Calculated properties

Formula, Symmetry, measured, Theory, Result
Pb5 S6 Sn1, "C2/m, No. 12", -, HSE, density 7.099 g/cm³; mean distance to the nearest neighbour 2.947 Å; lattice constant a 7.281 Å; lattice constant b 12.61 Å; lattice constant c 7.280 Å; β of the conventional cell 109.5 °
alpha-AuTi3, Pm-3m, a = 4.096 Å (L1_2), r²SCAN, density 8.490 g/cm³; mean distance to the nearest neighbour 2.866 Å; lattice constant a 4.054 Å; mean distance from the Ti site to its 12 nearest neighbours 2.866 Å